Calculated properties

Task: estimate the DFT (r2SCAN) result for HfCrB2 [Amm2].
Answer: formation energy from the elements -0.6 eV per atom

Task: estimate the vdW-DF-cx result for SrPb2Cl6 [P-62m].
Answer: calculated bandgap 3.1 eV

Q: What does r²SCAN+rVV10 give for Na2PtTe2 [Immm] (remark: without LO-TO splitting)?
A: The highest Γ-point phonon frequency is 184 cm-1.

Q: What does DFT (PBEsol) give for Ti3Se4S2 [P-3m1]?
A: The D_calc is 4.86 g/cm³ and the D(EF) is 0.30 per eV per atom.